{"formula": "amorphous Al2O3 bearing 7.2 OH groups per square nanometer", "case": "surface Al atom (bonded to 6 O; 3.5 Å below the adsorbate-free surface's top heavy atom) beside intact adsorbed CH2, coverage 0.90 per nm²", "xc": "r²SCAN ΔSCF on r²SCAN+rVV10 geometries", "remark": "one small patch, and a learned potential made the glass; the surface is metastable, as it has a lower form; its calibration, in a metal, may not carry over; at best metastable, as a reacted form is lower; a bond of the surface opens", "binding energy Eb of the aluminum 2p3/2 level with respect to the vacuum level of the surface without adsorbates (calibrated to one measured line) [eV]": 79.18}
{"formula": "bare RuAl(110)", "case": "surface Al atom (bonded to 6 Ru and Al, and to N of the adsorbate; level with the adsorbate-free surface's top heavy atom) beside reacted NF3 (split into N (on Al and Ru) and 3 × F (on Al and Ru)), coverage 1.00 per nm²", "xc": "PBEsol ΔSCF on r²SCAN+rVV10 geometries", "remark": "its lab check passed, but had no case like this; its calibration, in a metal, may not carry over; other products may be lower", "EB(Al 2p3/2) (EF = 0, calibrated to one experimental line) [eV]": 72.28}